Crystal	Symmetry	Case	expt.	Theory	Result
barium silicide	R-3m	-	BaSi2 (orthorhombic BaSi2 type, Pnma): density 3.54 g/cm³	r2SCAN	crystallographic density D_x 4.046 g/cm³; average nearest-neighbour interatomic distance 2.737 Å; lattice parameter along the a axis 4.024 Å; unit-cell edge length c 33.98 Å; average nearest-neighbor distance at the 7-coordinate Ba site 3.375 Å
W2Mo5N7 (tungsten molybdenum nitride)	P-6m2	+3% biaxial strain in the (0001) plane, other dimensions held	-	PBEsol	electronic density of states near the Fermi level (within about 0.4 eV) 0.600 states/eV per atom; E_strained − E_unstrained 44.19 meV per atom; mean in-plane normal stress in the tension-positive convention 22.24 GPa
SnPbGe2	Cm	-	-	BLYP	electronic density of states near the Fermi level (within about 0.4 eV) 0.143 states/eV per atom
ScAlN2 (scandium aluminum nitride)	P4/mmm	-	-	HSE03	calculated minimum direct band gap 1.602 eV
elemental erbium	Fm-3m	-0.8% uniaxial strain along [001]	unstrained Er (hcp, P63/mmc): ordered moment 9 μB (for Er, neutron diffraction)	r2SCAN+D4	electronic density of states near the Fermi level (within about 0.2 eV) 4.955 states/eV per atom; near-E_F spin polarization -71.38 %; highest spin moment of any atom 2.679 μ_B
AuSbS2	R3m	-	-	PBEsol	atomic volume 22.4 Å^3/atom
h-boron nitride	P63/mmc	+1% uniaxial strain along [1-100]	-	LDA	CBM effective mass 0.50 m_0
Mg2SnSiO6	Cc	-	-	AM05	CBM effective mass 0.40 m_0